Computed values

According to HSE06, a Mo–vacancy defect pair (Mo_In–V_In) in bixbyite In₂O₃ (No. 206) (remark: the host may rearrange around Mo_In–v_In(+3)) has a transition level above valence band (+3/0) of 1.21 eV and a transition level below conduction band (+3/0) of 1.40 eV.
At the r2SCAN level, a neutral Sn vacancy in foordite (SnNb₂O₆) (under tin-rich conditions) shows a change of net moment of 0.0 μB.
At the r2SCAN level, the (01-12) surface of LiFe6Ge4 (R-3m) (ending in half a plane of Li over Fe) shows a moment within spheres of topmost atoms (Fe) of 2.84 μB.
According to r2SCAN, the (101̄0) facet of BaSiF₆ (No. 166) (top layer F (out of 3 F), then 2 F (out of 3 F) and BaSi) has an outer atoms move out from slab middle (F) of -0.04 Å.
According to HSE06, Mg vacancy in wolframite-type MgWO4 (P2/c) (remark: further charges may be stable) has a transition level above valence band (+3/+2) of 0.71 eV, a transition level below conduction band (+3/+2) of 4.14 eV, a transition level above valence band (+2/-2) of 1.33 eV and a transition level below conduction band (+2/-2) of 3.51 eV.
At the r2SCAN level, the (201̄) facet of Sc₅TaC₄ (No. 12) (top layer a half-occupied layer of Sc, then Sc and 2 C) shows a work function of 2.96 eV.
According to r²SCAN with HSE06 band edges, Mg on Al's site in ZnAl2O4 spinel (Fd-3m) (remark: further charges may be stable) has an emission width at 300 K (electron capture at charge 0) of 0.64 eV.
According to HSE06, NbSe₂Br₂ (No. 12) has a computed layer band gap of 2.09 eV.